DD-PBE0 predicts that Cl on O's site in amorphous In-Ga-Zn oxide (In:Ga:Zn = 3:1:1) (remark: a learned potential made the glass; not checked against measurements; some sites trap no further electrons; some of its traps are shallow in r2SCAN, and may ionise in a larger cell) has a site-to-site variation (standard deviation) of the +1/-1 defect level of 0.36 eV.

HSE06 gives hydrogen interstitial in low-density a-InGaZnO₄ with a density of 4.75 g cm⁻³ (remark: a learned potential made the glass; not checked against measurements; the RPA puts such levels lower in energy; some of its traps are shallow in r2SCAN, and may ionise in a larger cell) a site-to-site variation (standard deviation) of the +1/-1 defect level of 0.20 eV and a SD of the (+1/-1) CTL over sites, with any downhill hop taken in both charge states of 0.19 eV.

r²SCAN predicts that an O vacancy filled by one H in amorphous In-Ga-Zn oxide, In:Ga:Zn atomic ratio 2:3:1 (remark: a learned potential made the glass; not checked against measurements; the RPA puts such levels lower in energy; some of its traps are shallow in r2SCAN, and may ionise in a larger cell) has a site-to-site variation (standard deviation) of the +1/-1 defect level of 0.29 eV and a SD of the (+1/-1) CTL over sites, with any downhill hop taken in both charge states of 0.26 eV.

HSE06 (relaxed in HSE06) predicts that O-site vacancy in amorphous quaternary In–Ga–Zn–O, In:Ga:Zn = 2:1:1 (remark: a learned potential made the glass; not checked against measurements; the RPA puts such levels lower in energy; some of its traps are shallow in r2SCAN, and may ionise in a larger cell) has a site-to-site variation (standard deviation) of the +2/0 defect level of 0.35 eV, a SD of the (+2/0) CTL over sites, with any downhill hop taken in both charge states of 0.32 eV and a std. dev. over sites of the (+2/0) charge-state transition level, both charges at a fixed site of 0.30 eV.

r²SCAN predicts that the V_O-2H complex in a-InGaZnO with In:Ga:Zn = 3:1:2 (remark: a learned potential made the glass; not checked against measurements; the RPA puts such levels lower in energy) has a site-to-site variation (standard deviation) of the +2/0 defect level of 0.21 eV and a SD of the (+2/0) CTL over sites, with any downhill hop taken in both charge states of 0.21 eV.